First-principles data

Q: What does r2SCAN meta-GGA give for Pt6GaSn in P4/mmm?
A: The L* value is 84, the a* (CIELAB colour) is -1, the CIE 1976 b* coordinate is 1 and the CIELAB chroma is 1.

Task: estimate the r²SCAN+rVV10 result for ordered In2Se2.5S0.5 in C2/m.
Answer: L* value 63, a* (CIELAB colour) 0.00, CIE 1976 b* coordinate -5 and CIELAB chroma 5

Q: What does r2SCAN meta-GGA give for NbRu2Zn in P4/mmm?
A: The L* value is 82, the a* (CIELAB colour) is -4, the CIE 1976 b* coordinate is -2 and the CIELAB chroma is 4.

Task: estimate the r2SCAN meta-GGA result for HfAg9 in C2/m.
Answer: L* value 84, a* (CIELAB colour) 1, CIE 1976 b* coordinate 0.00 and CIELAB chroma 1

Q: What does r2SCAN meta-GGA give for Ca2MgNiGa6 in P-3m1?
A: The L* value is 77, the a* (CIELAB colour) is 1, the CIE 1976 b* coordinate is -3 and the CIELAB chroma is 3.

Q: What does r2SCAN meta-GGA give for Hf4Pd2In5 in P2/m?
A: The L* value is 79, the a* (CIELAB colour) is 0.00, the CIE 1976 b* coordinate is 2 and the CIELAB chroma is 2.

Q: What does r2SCAN meta-GGA give for YPt9Sn2 in P4/mmm?
A: The L* value is 82, the a* (CIELAB colour) is -3, the CIE 1976 b* coordinate is -1 and the CIELAB chroma is 3.

Q: What does r2SCAN meta-GGA give for HfMoSi in Pnma?
A: The L* value is 78, the a* (CIELAB colour) is -3, the CIE 1976 b* coordinate is 2 and the CIELAB chroma is 3.